| Compound | Case | Functional | Result |
|---|---|---|---|
| C54 TiGe₂ | zinc substituting for germanium, 1/24 substitution | PBEsol | lattice parameter a 4.990 Å; unit-cell parameter b 8.521 Å; c-axis lattice parameter 8.750 Å; average nearest-neighbor distance at the 10-coordinate dopant site 2.752 Å; atomic volume change ΔΩ/Ω0 0.139 % |
| WTe₂ | two-dimensional (2D) nanosheet, with +1% equibiaxial strain applied in the sheet plane | PBEsol | conduction band minimum below the vacuum level 3.67 eV |